First-principles data

Calculations on ordered In0.25Ga0.75N (space group Pm-3m) with PBE yield an electronic density of states near the Fermi level (within about 0.2 eV) of 0.066 states/eV per atom.

Calculations on Fe5 Pd4 Pt1 (space group P4/mmm) (with the lattice vectors of Fe5Co4Pt) with PBEsol yield an electronic density of states near the Fermi level (within about 0.2 eV) of 1.234 states/eV per atom, a degree of spin polarisation around EF of -72.60 % and a largest atomic spin magnetic moment of 2.765 μB.

Calculations on Ge1 Ta1 (space group P63/mmc) with PBEsol yield an electronic density of states near the Fermi level (within about 0.2 eV) of 0.809 states/eV per atom and an average band velocity magnitude at EF of 4.221 10⁵ m/s.

With PBE, we obtain for alpha-Mg an electronic density of states near the Fermi level (within about 0.2 eV) of 0.377 states/eV per atom.

Calculations on CrNiBAs (space group Pm) (at 6 GPa) with PBEsol yield an electronic density of states near the Fermi level (within about 0.2 eV) of 0.620 states/eV per atom.

With AM05, we obtain for Fe2Co3Pt3 (space group P-4m2) (+0.8% biaxial strain in the (001) plane) an electronic density of states near the Fermi level (within about 0.2 eV) of 0.861 states/eV per atom, a degree of spin polarisation around EF of -42.22 %, a largest atomic spin magnetic moment of 2.927 μB, an E_strained − E_unstrained of 1.477 meV per atom and a mean in-plane normal stress in the tension-positive convention of 2.293 GPa.

Calculations on Al1 Bi3 Ga2 (space group I-4m2) with PBEsol (remark: doubtful) yield an electronic density of states near the Fermi level (within about 0.2 eV) of 0.074 states/eV per atom.

Calculations on Co3 Cu3 Fe1 Nb1 (space group P-4m2) (-3.6% [001] uniaxial strain) with PBEsol yield an electronic density of states near the Fermi level (within about 0.2 eV) of 0.605 states/eV per atom, a degree of spin polarisation around EF of -69.46 %, a largest atomic spin magnetic moment of 2.797 μB, an E_strained − E_unstrained of 7.317 meV per atom and a stress along the uniaxial loading direction (positive for tension) of -5.191 GPa.

With r2SCAN+rVV10, we obtain for GeSb2Se4 (space group R-3m) (+3.38% shear strain between [11-20] and [0001]) (remark: doubtful) an electronic density of states near the Fermi level (within about 0.2 eV) of 0.344 states/eV per atom.

Calculations on Fe1 O6 Sr2 Ta1 (space group P4/mmm) with r2SCAN yield an electronic density of states near the Fermi level (within about 0.2 eV) of 0.144 states/eV per atom, a degree of spin polarisation around EF of -67.48 % and a largest atomic spin magnetic moment of 3.995 μB.

With LAK, we obtain for Al1 La2 O6 Ru1 (space group Fm-3m) an electronic density of states near the Fermi level (within about 0.2 eV) of 0.337 states/eV per atom, a degree of spin polarisation around EF of -99.82 % and a largest atomic spin magnetic moment of 0.734 μB.

Calculations on Cu6 Ge1 Zn1 (space group P-6m2) (biaxial ε∥ = +0.8%, (0001) plane) with PBEsol yield an electronic density of states near the Fermi level (within about 0.2 eV) of 0.312 states/eV per atom, an E_strained − E_unstrained of 1.278 meV per atom and a mean in-plane normal stress in the tension-positive convention of 2.155 GPa.

With PBE, we obtain for a 2D sheet of Nb1 S1 Se1 an electronic density of states near the Fermi level (within about 0.2 eV) of 0.932 states/eV per atom.

With PBEsol, we obtain for ordered In0.5Al0.5P0.25Sb0.75 (space group R3m) an electronic density of states near the Fermi level (within about 0.2 eV) of 0.048 states/eV per atom.

With LDA, we obtain for Bi1 In1 (space group Immm) an electronic density of states near the Fermi level (within about 0.2 eV) of 0.421 states/eV per atom and an average band velocity magnitude at EF of 11.83 10⁵ m/s.

Calculations on C1 Hf1 N1 Ti1 (space group R3m) with revTPSS yield an electronic density of states near the Fermi level (within about 0.2 eV) of 0.301 states/eV per atom and an average band velocity magnitude at EF of 6.662 10⁵ m/s.